Simulation summary

Q: What does r2SCAN give for LiV₂TcO₉ in P4/n?
A: The ε_s is 20.9.

Q: What does r2SCAN give for MgCN2 in R3m?
A: The ε_s is 7.4.

Q: What does r2SCAN give for NaAuTe in Pnma?
A: The ε_s is 9.6.

Q: What does r2SCAN give for Cs₂LiYF₆ in Fm3̄m?
A: The ε_s is 12.2.

Task: estimate the r2SCAN result for SrMgH4 in Cmc21.
Answer: ε_s 12.4

Task: estimate the r2SCAN result for antiperovskite lithium oxide bromide.
Answer: ε_s 11.5

Task: estimate the r2SCAN result for RbHgF₃ in I4/mcm.
Answer: ε_s 11.5

Q: What does r2SCAN give for LiRaCl3 in R-3c?
A: The ε_s is 13.9.

Task: estimate the r2SCAN+rVV10 result for K2BaSnS4 in Cm.
Answer: ε_s 9.0

Task: estimate the r2SCAN+rVV10 result for HgCdGeTe₄ in I4̄.
Answer: ε_s 15.5

Task: estimate the r2SCAN+rVV10 result for SrB₂C₂ in I4/mcm.
Answer: ε_s 17.6

Q: What does r2SCAN give for Ca₆BiAsN₂ in Fm3̄m?
A: The ε_s is 30.3.

Q: What does r2SCAN give for CaZrN₂ in R3̄m?
A: The ε_s is 77.4.

Q: What does r2SCAN+rVV10 give for thallic bromide in R3̄m?
A: The ε_s is 36.6.

Q: What does r2SCAN give for vanadium dioxide fluoride in P1?
A: The ε_s is 19.8.

Task: estimate the r2SCAN+rVV10 result for Rb2KAu3Sb2 in R-3m.
Answer: ε_s 17.2

Q: What does r2SCAN+rVV10 give for LuScW2N6 in Pc?
A: The ε_s is 64.0.

Task: estimate the r2SCAN+rVV10 result for KTlSb₂Te₄ in R3̄m.
Answer: ε_s 83.2

Task: estimate the r2SCAN result for Bi2HgSe2Cl4 in C2/m.
Answer: ε_s 26.6

Task: estimate the r2SCAN+rVV10 result for KNbB₂O₆ in Pna2₁.
Answer: ε_s 10.8

Task: estimate the r2SCAN result for Ga2GeO5 in C2/m.
Answer: ε_s 9.1

Q: What does r2SCAN+rVV10 give for Cs2GeCl4 in Fmm2?
A: The ε_s is 11.7.

Q: What does r2SCAN give for Sc₂UO₅F₂ in Cmmm?
A: The ε_s is 13.2.

Task: estimate the r2SCAN result for CdBeSiO₄ in I4̄.
Answer: ε_s 7.9